Simulation summary

Formula  Space group  System  Functional  Remark  Result
hexagonal boron nitride  -  $\mathrm{Sb_{i}}$ migration, q=-1  r²SCAN  The lowest form's or the saddle's largest moves, in the smaller cell and then in HSE06, add up to over 0.8 Å, so HSE06's value is less sure  (0 0 1) in-plane migration barrier 0.02 eV
zinc-blende gallium antimonide  -  $\mathrm{K_{i}}$ migration, q=+1  RPA+ on r2SCAN's orbitals  -  3D migration barrier 1.48 eV
ZrO2  P42/nmc  La migration by the vacancy mechanism, tetragonal, on Zr's site, paired with a vacancy of Zr, charge -5  r²SCAN  r2SCAN's barrier changed by -3.96 eV from the smaller supercell to the larger, so it may not be converged in the cell's size; With this defect the whole of the smaller supercell can distort from the tetragonal structure, and fall in r2SCAN by 1.0 eV; The lowest form's or the saddle's largest moves, in the smaller cell and then in HSE06, add up to over 0.8 Å, so HSE06's value is less sure  3D migration barrier 3.17 eV; highest saddle-point energy for solute jumps 2.48 eV
corundum alumina  -  $\mathrm{Si_{i}}$ migration, q=+4  r²SCAN  r2SCAN's barrier changed by +0.51 eV from the smaller supercell to the larger, so it may not be converged in the cell's size  3D migration barrier 3.23 eV
α-quartz silica  -  $\mathrm{C_{i}}$ migration, q=0  RPA+ on HSE06's orbitals  The r2SCAN search in 72 sites also met a path whose top is at only about 2.5 eV; The lowest form's or the saddle's largest moves, in the smaller cell and then in HSE06, add up to over 0.8 Å, so HSE06's value is less sure; In earlier runs, with structures that HSE06 relaxed itself, its barrier was 3.09 eV, so r2SCAN's may not suit this or the later methods; this method missed its lab check  3D migration barrier 3.29 eV
rutile germanium dioxide  -  $\mathrm{P_{i}}$ migration, q=+3  r²SCAN  this method missed its lab check  3D migration barrier 3.00 eV
3C-silicon carbide  -  $\mathrm{Mo_{i}}$ migration, q=0  HSE06  this method missed its lab check  3D migration barrier 2.74 eV
wurtzite beryllium oxide  -  $\mathrm{Pt_{i}}$ migration, q=+2  r²SCAN  -  3D migration barrier 1.17 eV
rhombohedral lithium tantalate  -  $\mathrm{W_{i}}$ migration, q=+6  HSE06  In r2SCAN a form with the displaced host atom further from the guest, or the host further rearranged, lies up to 0.2 eV below the lowest compact form; In r2SCAN the search met a form with two or more host atoms on other elements' sites, 3.4 eV under the path's top; The lowest form's or the saddle's largest moves, in the smaller cell and then in HSE06, add up to over 0.8 Å, so HSE06's value is less sure  3D migration barrier 4.48 eV
diamond-cubic germanium  -  $\mathrm{Ag_{i}}$ migration, q=+1  HSE06  -  3D migration barrier 0.32 eV
Hg2Cd3SeS4  I-4m2  Cd migration by the vacancy mechanism, charge: 2, path: the easiest  HSE06 on a learned potential's paths  -  migration barrier 0.93 eV
rock-salt calcium sulfide  -  Ca diffusion via vacancies, q=-2  CCSD(T) embedded in RPA+  not checked against measurements  E$_{mig}$ for a single NN jump of 4.03 Å 1.98 eV
calcium ferrite-type CaAl$_2$O$_4$  -  Ca diffusion via vacancies, ion charge: 2, path: the easiest  r2SCAN on a learned potential's paths  -  migration barrier 1.14 eV
bulk 2H-molybdenum disulfide  -  diffusion of the $\mathrm{Cl_{S}}$-$\mathrm{V_{S}}$ complex, q=+1  r²SCAN  In r2SCAN, at the highest saddle, a mostly empty level lies below the host's valence edge, so the defect may not quite hold this charge there  (0 0 1) in-plane migration barrier 2.83 eV; highest saddle-point energy for solute jumps 2.83 eV; upper limit of the migration energy for three-dimensional diffusion 4.84 eV
monoclinic hafnium oxide  -  $\mathrm{P_{i}}$ migration, q=+5  RPA+ on HSE06's orbitals  this method missed its lab check  activation energy for migration in the (1 0 0) plane 2.50 eV
fluorite-type calcium fluoride  -  $\mathrm{H_{i}}$ migration, q=+1  RPA+ on HSE06's orbitals  this method missed its lab check  3D migration barrier 0.45 eV
diamond-cubic silicon  -  $\mathrm{Ge_{i}}$ migration, q=0  r²SCAN  -  3D migration barrier 0.45 eV
hexagonal lanthanum oxide  -  diffusion of the $\mathrm{Cl_{O}}$-$\mathrm{V_{O}}$ complex, q=+3  HSE06  The guest and the vacancy have formal charges of one sign, so they may repel, and be kept together only by the definition; In r2SCAN a form with the empty site further from the guest, or the host further rearranged, lies up to 0.2 eV below the lowest compact form  (0 0 1) in-plane migration barrier 0.93 eV
Si2N2O  Cmc21  C migration by the interstitial mechanism, orthorhombic, charge 0  r²SCAN  At the highest saddle the closed shell isn't the lowest electronic state  3D migration barrier 3.58 eV
wurtzite gallium nitride  -  $\mathrm{Co_{i}}$ migration, q=+2, unpaired electrons: 3  r²SCAN  -  (0 0 1) in-plane migration barrier 1.19 eV; upper limit of the migration energy for three-dimensional diffusion 1.39 eV
C  Fd-3m  Au migration by the interstitial mechanism, diamond-cubic, charge -1  HSE06  -  3D migration barrier 7.49 eV
rutile tin dioxide  -  $\mathrm{Ti_{i}}$ migration, q=+4  r²SCAN  The lowest form's or the saddle's largest moves, in the smaller cell and then in HSE06, add up to over 0.8 Å, so HSE06's value is less sure  migration barrier along [0 0 1] 0.48 eV; upper limit of the migration energy for three-dimensional diffusion 1.60 eV
bulk 2H-tungsten diselenide  -  $\mathrm{Ag_{i}}$ migration, q=+1  HSE06  this method missed its lab check  activation energy for migration in the (0 0 1) plane 0.52 eV
zircon-type hafnium silicate  -  $\mathrm{N_{i}}$ migration, q=+3  RPA+ on r2SCAN's orbitals  this method missed its lab check  3D migration barrier 2.56 eV